Formula; Space group; Theory; P type limit above valence band [eV]; N type limit below conduction band [eV]
InAsSe₃; Cmc2₁, no. 36; r2SCAN+rVV10 with HSE06 band edges; 0.03; 0.30